Calculated properties

Task: estimate the PET-OMAD-S (machine-learned potential) result for CaCu₂Al (space group P6₃/mmc).
Answer: average volume per atom 18.7 Å³ per atom

Q: What does PBEsol+D3(BJ) give for Au₃PO₄ (space group P4̄3m)?
A: The average volume per atom is 14.3 Å³ per atom.